| Compound | System | Method | Remark | Result |
|---|---|---|---|---|
| unsupported 8-cation-layer slab model of the (01-12) surface of α-Ga2O3 (corundum, R-3c) | indexed on a 5.0 × 5.0 × 13.4 Å cell, bare | one-shot HSE06 on r2SCAN+rVV10 orbitals and geometries | this method missed its lab check; the k-mesh can miss a band edge | ionisation energy (from the bulk band edge, mean of both faces) 8.07 eV |
| aqueous cleavage of the Si-O bond of Si(CH3)-O at a corner of the cage Si4O6, whose other corners bear H (a cluster model of a low-k organosilicate) by HF2⁻ | 3 further explicit waters, etchant at 1 mol/L, associative path | ωB97M-V/SMD//B3LYP-D4 | this method missed its lab check | Gibbs energy barrier at 25 °C (largest rise from the reactants or any minimum reached first) 45.2 kJ/mol; log10 of the Eyring rate per bond in s⁻¹ (25 °C, 1 mol/L of etchant) 4.9; log10 of the second-order Eyring rate constant per bond in L mol⁻¹ s⁻¹ (25 °C, dilute limit) 4.9 |